Simulation summary

According to r²SCAN, Ga4Zn3AgY2 [P-4m2, #115] has a R(450 nm) of 55 %, a R(550 nm) of 57 %, a R(633 nm) of 58 % and a R(650 nm) of 59 %.